First-principles data

r2SCAN gives Co5Ni2 (C2/m) a formation energy of 0.00 eV/atom.

r2SCAN+rVV10 predicts that anti-Ruddlesden-Popper Sr4P2O has a formation energy of -1.81 eV/atom.